Calculated properties

r2SCAN run on Mg4GaSn5 (110) [#123], d_slab = 9.4 Å finished: work function = 4.0 eV
HISS run on Ni5Ge, thin film exposing the (100) face, roughly 11 angstroms thick (remark: doubtful) finished: work function = 3.8 eV
PBEsol run on LaPdZnGa2 (100) [#119], d_slab = 8.7 Å finished: work function = 3.6 eV
HSE06 run on TaGa2Al, thin film exposing the (100) face, ~11 Å slab cut parallel to the {110} planes of the tetragonal parent structure finished: work function = 4.3 eV
PBEsol run on Sr2Pd [Pnma], (001) surface, 4.8 Å film finished: work function = 2.3 eV
r2SCAN run on WCrB2 (110) [#109], d_slab = 6.4 Å finished: work function = 4.9 eV
SOGGA run on Hf4NiAl (101) [#124], d_slab = 8.1 Å finished: work function = 3.8 eV
r2SCAN+rVV10 run on MgNi2Ga (110) [#123], d_slab = 6.2 Å finished: work function = 4.5 eV
r2SCAN-L run on Sc2RuSn, (110) film, about 9 Å thick (on the ordered crystal's own axes) finished: work function = 3.9 eV
HSE06 run on Ag2In [I41/amd], (001) surface, 12.6 Å film finished: work function = 4.1 eV
HSE12s run on Au2Ag7 (10-10) [#189], d_slab = 13.7 Å (remark: doubtful) finished: work function = 4.4 eV
TM run on Fe2Co2Al (10-11) [#166], d_slab = 9.9 Å finished: work function = 4.1 eV
HSE06 run on In6Ga2TeSe7, neutral V_In (site 3 of 6) in a sheet, 32-atom simulation cell (remark: doubtful) finished: work function = 5.8 eV
WC run on Rb2MnI6 [Fm-3m], (111) surface, 19.2 Å film (remark: doubtful) finished: work function = 5.4 eV
r2SCAN run on In2SbSe [P4/mmm], (110) surface, 11.9 Å film finished: work function = 4.4 eV
LDA run on WRu2Ga (110) [#123], d_slab = 8.4 Å finished: work function = 5.1 eV
r2SCAN run on YMnGe, thin film exposing the (001) face, approximately 14 Å thick, indexed in the ordered unit cell, with Ga on the outermost Y sites (remark: doubtful) finished: work function = 4.9 eV
rev-vdW-DF2 run on RhAl8 (101) [#139], d_slab = 10.7 Å finished: work function = 4.3 eV
r2SCAN run on BaRhPd2Ga4 (11-20) [#166], d_slab = 10.6 Å finished: work function = 3.8 eV
PBEsol run on Co2Ge3, thin film exposing the (010) face, about 10 Å thick, with aluminum in place of the outermost germanium finished: work function = 4.5 eV
PBEsol run on ZrNb2WN4 (11-20) [#156], d_slab = 7.4 Å finished: work function = 4.0 eV
r2SCAN+rVV10 run on Ta3Te2 [#139], nanosheet, 1L (remark: doubtful) finished: work function = 3.8 eV
PBEsol run on FePd2Ni5 [I4/mmm], (100) surface, 7.3 Å film finished: work function = 5.0 eV
HSE06 run on Fe2CoPt3, (010) film, about 11 Å thick ({110} on the underlying tetragonal axes), with Mn for the outermost Fe finished: work function = 4.6 eV